1. monoclinic MgNiO7P2 [C2, No. 5], S_O defect (site 1 of 4), 1 out of 21: GAM total spin moment m_s of the cell 6 μ_B, maximum site-projected spin moment 1.630 μ_B
2. monoclinic CaP4 [P21/c, No. 14], V_P× defect (3-fold site), supercell size: 30 atoms: LMBJ total spin moment m_s of the cell 1 μ_B, maximum site-projected spin moment 0.287 μ_B